{"compound": "hexagonal intermetallic SrLiSn", "space_group": "P-6m2", "method": "DFT-PBEsol", "electronic density of states near the Fermi level (within about 0.2 eV) [states/eV per atom]": 0.250}
{"compound": "monoclinic intermetallic Nb5Pt", "space_group": "C2/m", "method": "DFT (r2SCAN)", "electronic density of states near the Fermi level (within about 0.2 eV) [states/eV per atom]": 0.758, "shear modulus (VRH average) [GPa]": 63.36, "modulus of elasticity (Hill average) [GPa]": 171.9, "ν (Hill average)": 0.356, "polycrystalline longitudinal sound velocity [km s⁻¹]": 5.221, "isotropic aggregate VS [km s⁻¹]": 2.465}
{"compound": "Zn3Hg2S4Te", "space_group": "Imm2", "system": "-1.6% biaxial strain in the (001) plane", "method": "DFT-PBEsol", "electronic density of states near the Fermi level (within about 0.2 eV) [states/eV per atom]": 0.037, "energy relative to the unstrained structure [meV/atom]": 2.595, "average in-plane normal stress (+ tensile, − compressive) [GPa]": -1.072}
{"compound": "orthorhombic intermetallic Ti3Nb2Ru3", "space_group": "Cmmm", "system": "+1.5% shear strain between [010] and [100]", "method": "vdW-DF-cx", "electronic density of states near the Fermi level (within about 0.2 eV) [states/eV per atom]": 0.727}